With r²SCAN+D3(BJ)-ATM, we obtain for Pd substituting for In in cubic indium nitride (1 in every 16 substituted) a net spin magnetisation per cell of 2.926 μ_B and a largest local magnetic moment (spin contribution) of 1.184 μ_B.